DFT results

RPBE//rev-vdW-DF2 gives the reaction Mo(acac)3* → Mo(CH3C(O)CC(CH3)O)(acac)2* + H* on Mo(110) precovered with 9.1 O per nm² (1.75 nm² cell, acac: acetylacetonate) (remark: the barrier may be too high, as the path starts above the reactants' lowest state) an apparent activation barrier, referenced to the gas-phase reactant of 1.29 eV and a change in transition-state energy from the clean surface, with both energies relative to the gas of 2.65 eV. optB88-vdW//rev-vdW-DF2 gives the reaction N2H4* → 2 NH2* on Ru(0001) precovered with 1.9 (MeCp) per nm² (A = 1.59 nm²) (remark: the same calculation in rev-vdW-DF2 missed its lab check on clean surfaces' barriers; any barrier to entering the layer is left out) an apparent activation barrier, referenced to the gas-phase reactant of -0.85 eV.